Calculated properties

* ordered In0.5Al0.5Se (C2/c, monoclinic): r2SCAN + SOC (remark: The undoped crystal's own electrons and holes change the coefficient by 10 μV/K or more up to 10¹⁸ per cm³ at 600 K and up to 10¹⁹ at 900 K, and the second set's often at heavier doping and lower temperature too. Those values, of which some even have their sign reversed, hang on the gap, and on giving electrons and holes the same relaxation time. r2SCAN usually makes a gap too narrow. HSE06 gives these bands a gap of 0.56 eV) thermoelectric power of the undoped crystal at 300 K -178 μV/K, thermoelectric power of the undoped crystal at 600 K -97 μV/K, thermoelectric power of the undoped crystal at 900 K -78 μV/K
* Hg3BeTe4 (I-42m, tetragonal): r2SCAN + SOC (remark: The undoped crystal's own electrons and holes change the coefficient by 10 μV/K or more up to 10¹⁹ per cm³ at 600 K and up to 10¹⁹ at 900 K, and the second set's often at heavier doping and lower temperature too. Those values, of which some even have their sign reversed, hang on the gap, and on giving electrons and holes the same relaxation time. r2SCAN usually makes a gap too narrow. HSE06 gives these bands a gap of 0.60 eV) intrinsic Seebeck coefficient along the a axis at 300 K -326 μV/K, intrinsic Seebeck coefficient along the a axis at 600 K -175 μV/K, intrinsic Seebeck coefficient along the a axis at 900 K -130 μV/K, undoped thermopower at 300 K with ∇T along c -301 μV/K, undoped thermopower at 600 K with ∇T along c -146 μV/K, undoped thermopower at 900 K with ∇T along c -96 μV/K
* BiRhS (P213, cubic): HSE06 + SOC thermoelectric power of the undoped crystal at 600 K 346 μV/K, thermoelectric power of the undoped crystal at 900 K 204 μV/K
* BaV2O6 (P-31m, trigonal): r2SCAN + SOC thermoelectric power of the undoped crystal at 900 K 42 μV/K
* TiFeRhAl (F-43m): r2SCAN + SOC (remark: The undoped crystal's own electrons and holes change the coefficient by 10 μV/K or more up to 10¹⁹ per cm³ at 600 K and up to 10²⁰ at 900 K, and the second set's often at heavier doping and lower temperature too. Those values hang on the gap, and on giving electrons and holes the same relaxation time. HSE06 gives these bands a gap of 1.28 eV) thermoelectric power of the undoped crystal at 300 K 114 μV/K, thermoelectric power of the undoped crystal at 600 K 69 μV/K, thermoelectric power of the undoped crystal at 900 K 55 μV/K
* KBiP2S6 (P21, monoclinic): r2SCAN + SOC intrinsic thermopower along the most conductive direction at 900 K -668 μV/K, intrinsic S at T = 900 K along the principal axis with the second-largest σ -108 μV/K, Seebeck coefficient S of the undoped material at 900 K along the principal axis of lowest conductivity 873 μV/K
* SrAgP (P63/mmc, hexagonal): r2SCAN + SOC (remark: The undoped crystal's own electrons and holes change the coefficient by 10 μV/K or more up to 10¹⁸ per cm³ at 600 K and up to 10¹⁹ at 900 K, and the second set's often at heavier doping and lower temperature too. Those values hang on the gap, and on giving electrons and holes the same relaxation time. r2SCAN usually makes a gap too narrow. HSE06 gives these bands a gap of 0.89 eV) thermoelectric power of the undoped crystal at 300 K 452 μV/K, thermoelectric power of the undoped crystal at 600 K 256 μV/K, thermoelectric power of the undoped crystal at 900 K 174 μV/K
* AgScSe2 (P-3m1, trigonal): HSE06 + SOC thermoelectric power of the undoped crystal at 900 K 196 μV/K
* stannite CuZn2GaSe4: HSE06 + SOC thermoelectric power of the undoped crystal at 900 K -685 μV/K
* Sr3Ca3As4P2 (P-62m, hexagonal): HSE06 + SOC thermoelectric power of the undoped crystal at 300 K -491 μV/K, thermoelectric power of the undoped crystal at 600 K -309 μV/K, thermoelectric power of the undoped crystal at 900 K -243 μV/K
* ZnP4 (P41212, tetragonal): HSE06 + SOC intrinsic Seebeck coefficient along the a axis at 900 K -139 μV/K, undoped thermopower at 900 K with ∇T along c 561 μV/K
* Cu3AsO4 (I-42m, tetragonal): r2SCAN + SOC (remark: The undoped crystal's own electrons and holes change the coefficient by 10 μV/K or more up to 10²¹ per cm³ at 300 K, up to 10²¹ at 600 K and up to 10²¹ at 900 K, and the second set's often at heavier doping and lower temperature too. Those values, of which some even have their sign reversed, hang on the overlap, and on giving electrons and holes the same relaxation time. r2SCAN can close a real gap. HSE06 gives these bands a gap of 0.39 eV) intrinsic Seebeck coefficient along the a axis at 300 K -8 μV/K, intrinsic Seebeck coefficient along the a axis at 600 K -42 μV/K, intrinsic Seebeck coefficient along the a axis at 900 K -60 μV/K, undoped thermopower at 300 K with ∇T along c -39 μV/K, undoped thermopower at 600 K with ∇T along c -66 μV/K, undoped thermopower at 900 K with ∇T along c -77 μV/K
* Ga2SiTe (I-42d, tetragonal): r2SCAN + SOC (remark: The undoped crystal's own electrons and holes change the coefficient by 10 μV/K or more up to 10¹⁸ per cm³ at 900 K, and the second set's often at heavier doping and lower temperature too. Those values hang on the gap, and on giving electrons and holes the same relaxation time. r2SCAN usually makes a gap too narrow. HSE06 gives these bands a gap of 1.28 eV) intrinsic Seebeck coefficient along the a axis at 600 K -180 μV/K, intrinsic Seebeck coefficient along the a axis at 900 K -150 μV/K, undoped thermopower at 600 K with ∇T along c 36 μV/K, undoped thermopower at 900 K with ∇T along c -29 μV/K
* PrAgPb (P63mc, hexagonal): r2SCAN + SOC (remark: The undoped crystal's own electrons and holes change the coefficient by 10 μV/K or more up to 10²⁰ per cm³ at 300 K, up to 10²⁰ at 600 K and up to 10²⁰ at 900 K, and the second set's often at heavier doping and lower temperature too. Those values, of which some even have their sign reversed, hang on the overlap, and on giving electrons and holes the same relaxation time. r2SCAN can close a real gap. In the DFT code and without spin-orbit coupling, HSE06 gives these bands no gap) intrinsic Seebeck coefficient along the a axis at 300 K -18 μV/K, intrinsic Seebeck coefficient along the a axis at 600 K -23 μV/K, intrinsic Seebeck coefficient along the a axis at 900 K -23 μV/K, undoped thermopower at 300 K with ∇T along c -51 μV/K, undoped thermopower at 600 K with ∇T along c -78 μV/K, undoped thermopower at 900 K with ∇T along c -77 μV/K
* ordered AgIn0.5Ga0.5Se2 (I-4, tetragonal): r2SCAN + SOC (remark: The undoped crystal's own electrons and holes change the coefficient by 10 μV/K or more up to 10¹⁸ per cm³ at 600 K and up to 10¹⁹ at 900 K, and the second set's often at heavier doping and lower temperature too. Those values, of which some even have their sign reversed, hang on the gap, and on giving electrons and holes the same relaxation time. r2SCAN usually makes a gap too narrow. HSE06 gives these bands a gap of 1.15 eV) thermoelectric power of the undoped crystal at 600 K -394 μV/K, thermoelectric power of the undoped crystal at 900 K -270 μV/K
* LaCuS2 (P21/c, monoclinic): r2SCAN + SOC intrinsic thermopower along the most conductive direction at 900 K 312 μV/K, intrinsic S at T = 900 K along the principal axis with the second-largest σ -475 μV/K, Seebeck coefficient S of the undoped material at 900 K along the principal axis of lowest conductivity -77 μV/K